DFT results

r2SCAN-L run on tetragonal Ag2BaGeSi [I4mm] finished: volume = 22.6 Å³ per atom
PET-OMat-S (machine-learned potential) run on SrPdSb3 [I4mm] finished: volume = 27.8 Å³ per atom
r²SCAN run on tetragonal ordered NbMo0.5W0.5S5 [P-4m2] finished: volume = 25.8 Å³ per atom
PET-OMat-S (machine-learned potential) run on cubic ordered Ta0.75Nb0.25FeCoGa [P-43m] finished: volume = 13.1 Å³ per atom